Simulation summary

compound	space group	theory	density ρ [g/cm3]	cohesive energy [eV/atom]
tetragonal NaAu2TaSe4	No. 111	r2SCAN	5.76	3.87